DFT results

When NaSrAu₂Sb₂ (No. 164) is calculated with r2SCAN, the net magnetic moment μ is 0.00 μB/atom. When Mg₄InGa₃Sb₄Se₄ (No. 6) is calculated with r2SCAN+rVV10, the net magnetic moment μ is 0.00 μB/atom.